Computed values

At the r²SCAN level, Ti6PtAs2 [P-62m] shows a g(E_F) of 0.73 per eV per atom.
According to r²SCAN, FeRh₂Ir [Cmmm] has a g(E_F) of 0.87 per eV per atom.
At the r²SCAN level, Co₃Rh [Pm3̄m] shows a g(E_F) of 0.81 per eV per atom.
According to r²SCAN, ZrTaNb₁₄ [Cmmm] has a g(E_F) of 1.42 per eV per atom.